Simulation summary

isolated slab with 4 metal-atom layers built from bulk non-polar Pbcn ZrO2 in the (010) orientation, indexed with a = 5.0 Å, b = 5.6 Å, c = 5.2 Å, no adsorbates by r2SCAN+rVV10 (remark: not checked against measurements; the Pbcn crystal isn't quite a minimum; it may have no barrier to the lower form; only metastable) => mean nearest-neighbor cation–anion distance in cation layer 1 from the surface (two-face average) 2.048 Å, mean nearest-neighbor cation–anion distance in cation layer 2 from the surface (two-face average) 2.094 Å
free-standing HfO2 slab (parent phase: polar orthorhombic Pca21, orientation: (001), cation layers: 6), polar axis along c, 4 H2O adsorbed on each surface and 1 H⁺ transferred from the positive to the negative surface per 26 Å² cell by r2SCAN+rVV10 (remark: not checked against measurements) => average nearest-neighbour bond length in cation plane 1 starting from the polarisation's positive face 2.129 Å, average nearest-neighbour bond length in cation plane 2 starting from the polarisation's positive face 2.133 Å, average nearest-neighbour bond length in cation plane 3 starting from the polarisation's positive face 2.132 Å, average nearest-neighbour bond length in cation plane 4 starting from the polarisation's positive face 2.131 Å, average nearest-neighbour bond length in cation plane 5 starting from the polarisation's positive face 2.132 Å, average nearest-neighbour bond length in cation plane 6 starting from the polarisation's positive face 2.127 Å
free-standing Hf0.5Zr0.5O2 slab (parent phase: polar orthorhombic Pca21, orientation: (101), cation layers: 4), c-axis polarization, plane-by-plane Hf/Zr alternation, 1 extra F⁻ on the + surface and as many F in place of O on the − surface per 37 Å² cell by r2SCAN+rVV10 (remark: not checked against measurements) => average nearest-neighbour bond length in cation plane 1 starting from the polarisation's positive face 2.053 Å, average nearest-neighbour bond length in cation plane 2 starting from the polarisation's positive face 2.156 Å, average nearest-neighbour bond length in cation plane 3 starting from the polarisation's positive face 2.147 Å, average nearest-neighbour bond length in cation plane 4 starting from the polarisation's positive face 2.022 Å